Computed values

1. Sn₃Ge₂ in #5: SCAN electronic density of states near the Fermi level (within about 0.4 eV) 0.103 states/eV per atom
2. CrPd₉Cu₂ in #123, neutral Pd_Cr center, supercell of 48 atoms: r2SCAN (remark: not the ground state) electronic density of states near the Fermi level (within about 0.4 eV) 1.071 states/eV per atom, spin polarisation of the electronic states near the Fermi level 18.78 %, largest single-site spin moment (m_max) 3.431 μB